amorphous arsenic-antimony-selenium (24 at.% As, 6 at.% Sb and 70 at.% Se) was studied in a learned potential, where its ρ equals 4.392 g/cc and its total atomic number density equals 32.83 atoms/nm³.